Simulation summary

## Ti4Li2O9 [P-3c1]
r2SCANh results
calculated minimum direct energy gap: 4.43 eV
mass density: 3.88 g/cm³
E_compound − E_competing phases: 7 meV/atom